Simulation summary

| Crystal | Symmetry | Theory | Remark | Highest optical phonon frequency at Γ [cm-1] |
|---|---|---|---|---|
| tetragonal GaRhHf2 | P4/mmm | PET-OMAD-S (machine-learned potential) | without LO-TO splitting | 181 |